Simulation summary

## H out-diffusion at the Ir(111) surface, least strongly bound atom of the H adlayer (15.5 nm⁻², 9 per cell), from its lowest-energy site within 2.15 Å below the surface to its lowest-energy adsorption site, other adatoms remaining on the surface
rev-vdW-DF2 results
remark: not checked against measurements; a lower route may have been missed
overall activation barrier E_a (not ZPE-corrected): 0.00 eV